| Crystal | Space group | Method | Remark | Result |
|---|---|---|---|---|
| CeBi2O4Cl | P4/mmm | HSE06 | - | theoretical energy band gap 0.00 eV |
| TiTa2Nb | F-43m | r²SCAN | - | real part ε_1 of the complex permittivity for 633 nm light -2.3; optical dielectric constant (imaginary part, 633 nm) 11 |
| Rb5PdAs2 | P63/mmc | r2SCAN+rVV10 | - | Rb 4p orbital occupancy per atom 6.0; E_F-referenced center of mass of the occupied Rb 4p partial DOS -12.63 eV; Pd 4d orbital occupancy per atom 9.4; E_F-referenced center of mass of the occupied Pd 4d partial DOS -2.29 eV; As 4s orbital occupancy per atom 1.8; E_F-referenced center of mass of the occupied As 4s partial DOS -9.61 eV |
| Na4BaSb2 | R-3m | r2SCAN+rVV10 | - | electron eff. mass (ab plane) 0.43 m_e; electron effective mass along the c axis 0.32 m_e |
| Li8NpTe6 | R-3 | r2SCAN+rVV10 | - | atomic volume 24.9 Å³/atom |
| Pr5Sn4 | Pnma | r²SCAN | 4f levels left out | total DOS at the Fermi energy calculated with SOC 0.47 per eV per atom |
| K3InCl4 | Cmmm | HSE06 | - | theoretical E_g (direct) 4.37 eV; theoretical band gap with SOC 4.27 eV |
| TaZn2 | P63/mmc | r²SCAN | - | atomic volume 14.6 Å³/atom |